Calculated properties

When Al2Te3 (I41md) is calculated with DFT-HSE06, the lattice parameter along the a axis is 7.737 Å, the c is 11.98 Å, the ρ is 4.046 g/cm³ and the average nearest-neighbor distance is 2.601 Å. When Al2Te3 (hexagonal, P63mc) is measured, the density is 4.5 g/cm³. We ran AM05 on VB (Pnma) (on the lattice of MnB) and found that its N(E) within ~0.2 eV of EF is 0.227 states/eV per atom.